Formula, Symmetry, System, Theory, Result, experiment
FeCoAl3 (01-11), P3m1, -, DFT-r2SCAN, surface energy 1.76 J/m², -
MgAl2O4 (magnesium aluminate), Pmn21, -, DFT-r2SCAN, net moment 0.00 μB per atom, -
Pd3S, Cmcm, -, DFT-r2SCAN, volume 15.8 Å³ per atom, -
Ti2O3(SO4), C2/c, -, r2SCAN+rVV10, density 3.67 g/cm³; energy above competing phases 17 meV/atom; cohesive energy 5.87 eV/atom, -
La2Pd3Pb5 (021), Cmc21, -, DFT-r2SCAN, surface energy 0.76 J/m², -
LuNbO3, Pbcm, -, r2SCAN+rVV10, volume 12.1 Å³ per atom, -
Mn2Al9, C2/m, "double counting: fixed, bands: r2scan, kelvin: 600", r2SCAN+DMFT at 600 K with a fixed double counting, "magnetic ions' share of the states at the poorer edge of the gap by DMFT, taken as 0 if there is no gap or a wide band sets it 0.00 %", -
Mn4Pd, I4/m, -, DFT-r2SCAN, density 7.38 g/cm³; energy above competing phases 16 meV/atom; cohesive energy 3.62 eV/atom; states at Fermi level 0.45 per eV per atom, -
Mg3NiO4, Pm-3m, -, r2SCAN+U, volume 9.3 Å³ per atom, -
Ag2IrWO6, P21/m, -, DFT-r2SCAN, volume 15.5 Å³ per atom, -
Sr4Fe6O12Te, I-43m, -, DFT-r2SCAN, density 3.68 g/cm³; energy above competing phases 30 meV/atom; cohesive energy 5.22 eV/atom, -
AlCrO3, R-3, -, r2SCAN+U, shear modulus 141 GPa; Young's modulus 355 GPa, -
CuNiHfO4, P4122, -, r2SCAN+U, energy of formation -2.10 eV per atom, -
NbOF, R-3m, -, DFT-r2SCAN, net moment 0.00 μB per atom, -
zinc-blende BeS, F-43m, -, DFT-r2SCAN, bulk modulus 98 GPa, bulk modulus 105 GPa
MgBH3, Pnma, -, DFT-r2SCAN, bulk modulus 40 GPa, -
HfMnGe, Pnma, -, DFT-r2SCAN, shear modulus 88 GPa; Young's modulus 216 GPa, -
CrMn3Al2B4, Pmm2, -, DFT-PBEsol, net moment 0.00 μB per atom, -
TiCr3B8, R3m, -, "r2SCAN, under hydrostatic pressure", bulk modulus under hydrostatic pressure 242 GPa, -
ThC, Cmcm, -, DFT-r2SCAN, density 10.45 g/cm³; energy above competing phases 110 meV/atom; cohesive energy 7.08 eV/atom; states at Fermi level 0.41 per eV per atom, "ThC (Fm-3m): density 10.64 g/cm³ (X-ray density), cohesive energy 1435 kJ/mol (heats of formation)"
SnIr2O7, P42/mmc, -, r2SCAN+rVV10, volume 13.0 Å³ per atom, -
InZrTaN4, R3m, -, DFT-r2SCAN, volume 13.5 Å³ per atom, -
Zn2OSe, P21, -, r2SCAN+rVV10, volume 16.9 Å³ per atom, -
NbSeO4, P1, -, r2SCAN+rVV10, density 4.32 g/cm³; energy above competing phases 51 meV/atom; cohesive energy 5.43 eV/atom, -
Be3In2O4, P-421m, -, DFT-r2SCAN, calculated band gap 0.00 eV, -
GeTc2O6, P42/mnm, -, r2SCANh, calculated band gap 2.23 eV, -
La2PtO5, P42/m, -, DFT-r2SCAN, net moment 0.00 μB per atom, -
wurtzite MgTe, P63mc, "gap: G0W0, wavelength: 589, thickness: 500", "r2SCAN+rVV10 with independent particles and G0W0's gap, where absorption reaches 1 per μm", photon energy at which absorption reaches 1 per μm 4.16 eV, -
AgSi3As5, C2221, -, r2SCAN+rVV10, energy of formation 0.05 eV per atom, -
Mg3Fe5Mo4O16, P-1, -, r2SCAN+U, density 5.21 g/cm³; energy above competing phases 1 meV/atom, -
Ni2WAl, P-1, -, DFT-r2SCAN, density 10.87 g/cm³; energy above competing phases 67 meV/atom; cohesive energy 5.53 eV/atom; states at Fermi level 0.38 per eV per atom, -
Sr2YAlO5, Fmmm, -, DFT-r2SCAN, net moment 0.00 μB per atom, -